Simulation summary

Formula, Space group, Method, Result
Ba₂BiGaO₆, "R-3m, #166", r2SCAN, number of electrons in occupied 4s states per Ga atom 0.5; normalized first moment of the occupied Ga 4s projected density of states about the VBM -5.50 eV; number of electrons in occupied 4p states per Ga atom 0.7; normalized first moment of the occupied Ga 4p projected density of states about the VBM -3.30 eV; number of electrons in occupied 2p states per O atom 5.1; normalized first moment of the occupied O 2p projected density of states about the VBM -1.67 eV
Y₃In₂Te₆, "C2/m, #12", r²SCAN+rVV10, number of electrons in occupied 5p states per Te atom 4.5; barycentre of the filled part of the Te 5p band referenced to the Fermi energy -2.39 eV
YPtIn, "P-62m, #189", r2SCAN, number of electrons in occupied 5p states per In atom 2.2; barycentre of the filled part of the In 5p band referenced to the Fermi energy -2.72 eV
GeSb₄Te₄, "P-3m1, #164", r²SCAN+rVV10, number of electrons in occupied 4s states per Ge atom 1.9; barycentre of the filled part of the Ge 4s band referenced to the Fermi energy -7.89 eV; number of electrons in occupied 4p states per Ge atom 2.2; number of electrons in occupied 5s states per Sb atom 1.9; barycentre of the filled part of the Sb 5s band referenced to the Fermi energy -9.45 eV; number of electrons in occupied 5p states per Sb atom 3.0
C₁₂H₁₂O₃SeW, "P-1, #2", r²SCAN+rVV10, number of electrons in occupied 2p states per O atom 4.4; normalized first moment of the occupied O 2p projected density of states about the VBM -6.75 eV; number of electrons in occupied 4p states per Se atom 4.2; normalized first moment of the occupied Se 4p projected density of states about the VBM -1.70 eV
C₂₆H₂₂Br₂N₂O₄, "P-1, #2", r²SCAN+rVV10, number of electrons in occupied 2p states per N atom 3.6; normalized first moment of the occupied N 2p projected density of states about the VBM -3.99 eV; number of electrons in occupied 4p states per Br atom 5.0; normalized first moment of the occupied Br 4p projected density of states about the VBM -2.05 eV
C₈H₁₀Br₂Cl₄N₆O₂Pd, "P-1, #2", r²SCAN+rVV10, number of electrons in occupied 3p states per Cl atom 5.5; normalized first moment of the occupied Cl 3p projected density of states about the VBM -2.14 eV
CaPdZnSn2, I-4m2, r2SCAN, number of electrons in occupied 5p states per Sn atom 3.4; barycentre of the filled part of the Sn 5p band referenced to the Fermi energy -2.77 eV
LiVIrGa, F-43m, r2SCAN, number of electrons in occupied 4p states per Ga atom 2.8; normalized first moment of the occupied Ga 4p projected density of states about the VBM -3.20 eV
Cs₂AgLaI₆, "P-3m1, #164", r²SCAN+rVV10, number of electrons in occupied 5p states per Cs atom 6.0; normalized first moment of the occupied Cs 5p projected density of states about the VBM -7.95 eV; number of electrons in occupied 4d states per Ag atom 9.9; normalized first moment of the occupied Ag 4d projected density of states about the VBM -2.83 eV; number of electrons in occupied 5d states per La atom 1.9; number of electrons in occupied 4f states per La atom 0.2
Ba₂InSn₃, "Cm, #8", r2SCAN, number of electrons in occupied 5s states per Sn atom 1.5; barycentre of the filled part of the Sn 5s band referenced to the Fermi energy -7.31 eV; number of electrons in occupied 5p states per Sn atom 3.1; barycentre of the filled part of the Sn 5p band referenced to the Fermi energy -2.27 eV
Cr₂Ni₉Pd, "P4/mmm, #123", r2SCAN, number of electrons in occupied 3d states per Cr atom 5.1; barycentre of the filled part of the Cr 3d band referenced to the Fermi energy -2.43 eV; number of electrons in occupied 3d states per Ni atom 8.8; barycentre of the filled part of the Ni 3d band referenced to the Fermi energy -2.18 eV; number of electrons in occupied 4d states per Pd atom 9.3; barycentre of the filled part of the Pd 4d band referenced to the Fermi energy -3.66 eV
Nb₂V₃As₂, "C2/m, #12", r2SCAN, number of electrons in occupied 4p states per As atom 3.7; barycentre of the filled part of the As 4p band referenced to the Fermi energy -4.91 eV
Ti₄CAs₂P, "P-3m1, #164", r2SCAN, number of electrons in occupied 4p states per As atom 3.8; barycentre of the filled part of the As 4p band referenced to the Fermi energy -3.30 eV; number of electrons in occupied 3p states per P atom 3.8; barycentre of the filled part of the P 3p band referenced to the Fermi energy -4.21 eV
MgPd4PtAs, P4/mmm, r2SCAN, number of electrons in occupied 4d states per Pd atom 9.3; barycentre of the filled part of the Pd 4d band referenced to the Fermi energy -2.77 eV; number of electrons in occupied 5d states per Pt atom 9.3; barycentre of the filled part of the Pt 5d band referenced to the Fermi energy -2.45 eV; number of electrons in occupied 4s states per As atom 1.6; barycentre of the filled part of the As 4s band referenced to the Fermi energy -12.07 eV
Cr6AlSn, R-3, r2SCAN, number of electrons in occupied 5p states per Sn atom 3.3; barycentre of the filled part of the Sn 5p band referenced to the Fermi energy -3.77 eV
Ta₂NiPd₆, "P4₂/mnm, #136", r2SCAN, number of electrons in occupied 5d states per Ta atom 3.7; barycentre of the filled part of the Ta 5d band referenced to the Fermi energy -3.15 eV; number of electrons in occupied 3d states per Ni atom 8.9; barycentre of the filled part of the Ni 3d band referenced to the Fermi energy -1.71 eV; number of electrons in occupied 4d states per Pd atom 9.2; barycentre of the filled part of the Pd 4d band referenced to the Fermi energy -3.49 eV
Y2ScN3, P-3m1, r2SCAN, number of electrons in occupied 4d states per Y atom 1.4; normalized first moment of the occupied Y 4d projected density of states about the VBM -2.19 eV; number of electrons in occupied 3d states per Sc atom 1.3; normalized first moment of the occupied Sc 3d projected density of states about the VBM -2.09 eV; number of electrons in occupied 2p states per N atom 4.2; normalized first moment of the occupied N 2p projected density of states about the VBM -2.00 eV
Tb2Co3Si5, Ibam, r2SCAN, number of electrons in occupied 5d states per Tb atom 2.5; barycentre of the filled part of the Tb 5d band referenced to the Fermi energy -3.09 eV; number of electrons in occupied 3d states per Co atom 8.0; barycentre of the filled part of the Co 3d band referenced to the Fermi energy -1.86 eV; number of electrons in occupied 3p states per Si atom 2.8; barycentre of the filled part of the Si 3p band referenced to the Fermi energy -3.85 eV
LaAuZn2, F-43m, r2SCAN, number of electrons in occupied 3d states per Zn atom 10; barycentre of the filled part of the Zn 3d band referenced to the Fermi energy -7.25 eV
K₃SrPu₂O₉, "Cm, #8", r²SCAN+U, number of electrons in occupied 2p states per O atom 4.6; normalized first moment of the occupied O 2p projected density of states about the VBM -2.54 eV
Ba₃CrU₂O₉, "Cm, #8", r²SCAN+U, number of electrons in occupied 5p states per Ba atom 5.9; normalized first moment of the occupied Ba 5p projected density of states about the VBM -13.76 eV; number of electrons in occupied 3d states per Cr atom 4.0; normalized first moment of the occupied Cr 3d projected density of states about the VBM -3.72 eV; number of electrons in occupied 6d states per U atom 1.6; normalized first moment of the occupied U 6d projected density of states about the VBM -5.44 eV
Rb₂CdU₃S₈, "R3m, #160", r²SCAN+rVV10, number of electrons in occupied 4p states per Rb atom 6.0; normalized first moment of the occupied Rb 4p projected density of states about the VBM -11.52 eV; number of electrons in occupied 4d states per Cd atom 10; normalized first moment of the occupied Cd 4d projected density of states about the VBM -8.85 eV; number of electrons in occupied 6d states per U atom 2.3; number of electrons in occupied 5f states per U atom 2.9
Ti₂Ni₅Rh, "Pbam, #55", r2SCAN, number of electrons in occupied 3d states per Ti atom 2.9; barycentre of the filled part of the Ti 3d band referenced to the Fermi energy -2.73 eV; number of electrons in occupied 3d states per Ni atom 8.8; barycentre of the filled part of the Ni 3d band referenced to the Fermi energy -2.05 eV; number of electrons in occupied 4d states per Rh atom 8.4; barycentre of the filled part of the Rh 4d band referenced to the Fermi energy -3.19 eV